Cl15MnPa6 (Fmm2, orthorhombic)
functional: r²SCAN+U+rVV10
Mn magnetic moment: -1.14 μB

F6Hg2LiNa (R-3, rhombohedral)
functional: r²SCAN
electron mass m* in the basal (ab) plane: 0.53 mₑ
m_e*[001]: 0.60 mₑ

ZnInGaSe2S2 (C2)
functional: r²SCAN
splitting of the top two valence bands: 0.04 eV

AuCr4V5 (P4/mmm, tetragonal)
functional: r²SCAN
magnetic moment per atom: 0.02 μB/atom

GeS2 (P42/nmc, tetragonal)
functional: r²SCAN+rVV10
elastic stiffness C11: 157 GPa
elastic stiffness C12: -2.1 GPa
elastic stiffness C13: 13.3 GPa
elastic stiffness C33: 28.9 GPa
elastic stiffness C44: 12.6 GPa
elastic stiffness C66: 5.0 GPa

AsAuLa (P3m1, trigonal)
functional: r²SCAN
plasma frequency: 3.48 eV
rms Fermi velocity ⟨v_F²⟩^(1/2): 4.70 ×10⁵ m/s
figure of merit ρ_0λ: 20.2 ×10⁻¹⁶ Ω m²
ω_p,min: 3.35 eV
largest principal value of ω_p: 3.71 eV
resistivity–mean free path product along the best axis: 16.9 ×10⁻¹⁶ Ω m²

CuO2Rh (P63/mmc, hexagonal)
functional: r²SCAN shifted to the HSE06 gap
computed energy difference ΔE (absorption onset minus band gap): 0.75 eV
direct optical absorption onset E_onset at 10 μm⁻¹: 3.13 eV
absorption coefficient at 589 nm from direct transitions: 0.00 per μm
ideal PCE at 0.5 μm absorber thickness (direct transitions only): 3.2 %

La3Pt2 (R-3, rhombohedral)
functional: r²SCAN
cell volume per atom: 27.9 Å^3/atom